With r2SCAN, we obtain for dimanganese nitride in P4/nmm, tetragonal a heat of formation of -0.49 eV per atom. With PBE, we obtain for manganese(II) selenide in P6<sub>3</sub>mc, hexagonal a heat of formation of -0.43 eV per atom. Measurements on MnSe (cubic, Fm-3m) find a formation enthalpy of -155.6 kJ/mol, or -0.8063 eV/atom (298 K). Calculations on CaTaS<sub>3</sub> in Cmcm, orthorhombic with rev-vdW-DF2 yield a heat of formation of -1.35 eV per atom. With r2SCAN+rVV10, we obtain for NdTcB2O8 in P-1 (no spin) a heat of formation of -2.46 eV per atom. With r2SCAN, we obtain for Sr<sub>2</sub>CoH<sub>6</sub> in Fm-3m, cubic a heat of formation of -0.57 eV per atom. With r2SCAN, we obtain for Gd3Pd4Au2In3 in I4/mmm a heat of formation of -0.78 eV per atom. With r2SCAN, we obtain for NaMnV<sub>2</sub>S<sub>6</sub> in C2/m, monoclinic a heat of formation of -1.09 eV per atom. With PBEsol, we obtain for CaThF<sub>6</sub> in Pmma, orthorhombic a heat of formation of -4.05 eV per atom.